DFT (r2SCAN) predicts that intermetallic Sc₃Ag₂Al (P3̄m1, trigonal) has a ΔH_f of -0.36 eV/atom.

PET-OMAD-S+D3(BJ) (machine-learned potential) gives RbMgH3 (R-3m) a ΔH_f of -0.32 eV/atom.

DFT (PBEsol) gives Mg₂SnGeS₆ (R3, rhombohedral) a ΔH_f of -0.75 eV/atom.

DFT (PBEsol) predicts that MgHg₂ZnS₄ (magnesium mercury zinc sulfide) (P3m1, trigonal) has a ΔH_f of -0.63 eV/atom.

DFT (LDA) gives Hg2Te2Se3S (Cm) (remark: doubtful: it includes the strain energy of another functional's geometry) a ΔH_f of -0.09 eV/atom.

LAK predicts that intermetallic ZrAuIn (F4̄3m, cubic) has a ΔH_f of -0.53 eV/atom.

DFT (r2SCAN) predicts that Ba₂MnTeO₆ (Fm3̄m, cubic) (remark: not the ground state) has a ΔH_f of -2.32 eV/atom.

MACE-MPA-0 (machine-learned potential) gives intermetallic W₂Al (I4/mmm, tetragonal) a ΔH_f of -0.01 eV/atom.

BEEF-vdW predicts that NbFeCoSi (niobium iron cobalt silicide) (F4̄3m, cubic) has a ΔH_f of -0.39 eV/atom.

PET-OMat-S (machine-learned potential) predicts that Ti2Ru3Sn (P-3m1) has a ΔH_f of -0.61 eV/atom.

DFT (PBEsol) predicts that SrPdO₃ (strontium palladium oxide) (P6₃mc, hexagonal) has a ΔH_f of -1.51 eV/atom.

DFT (LDA) gives Zn₄SeS₂Te (Cm, monoclinic) (remark: doubtful: it includes the strain energy of another functional's geometry) a ΔH_f of -0.64 eV/atom.

MACE-MPA-0+D3(BJ) (machine-learned potential) predicts that spinel MgGa2O4 (Fd-3m) has a ΔH_f of -2.37 eV/atom.

RPA@r2SCAN gives intermetallic TaWNiCu (Pmmm, orthorhombic) a ΔH_f of 0.12 eV/atom.

hybrid DFT (HSE06) predicts that LaHgPO (P4/nmm, tetragonal) has a ΔH_f of -1.71 eV/atom.

hybrid DFT (HSE06) gives HfTiS4 (Pmn21) (remark: doubtful: it includes the strain energy of another functional's geometry) a ΔH_f of -1.44 eV/atom.

PBEsol+SOC predicts that ScBiS (scandium bismuth sulfide) (P4/nmm, tetragonal) (remark: doubtful: it includes the strain energy of another functional's geometry) has a ΔH_f of -0.92 eV/atom.

WC gives WMoGe2Si2 (Cm) (remark: doubtful: it includes the strain energy of another functional's geometry) a ΔH_f of -0.26 eV/atom.

DFT (PBEsol) gives B7NP6 (I-4m2) a ΔH_f of -0.37 eV/atom.

hybrid DFT (HSE06) gives Zn₂Sn₂Bi₂PAs (P1, triclinic) (remark: doubtful: it includes the strain energy of another functional's geometry) a ΔH_f of -0.08 eV/atom.

DFT (PBEsol) predicts that Mg₂Al₃GaO₈ (magnesium aluminum gallium oxide) (Cm, monoclinic) has a ΔH_f of -2.74 eV/atom.

DFT (PBEsol) gives K₂LiAgThO₄ (Cm, monoclinic) a ΔH_f of -2.03 eV/atom.

DFT (r2SCAN) predicts that intermetallic WCu₅ (P6̄2m, hexagonal) has a ΔH_f of 0.28 eV/atom.

hybrid DFT (HSE06) gives AgCu5Sn2 (Amm2) (remark: doubtful: it includes the strain energy of another functional's geometry) a ΔH_f of 0.00 eV/atom.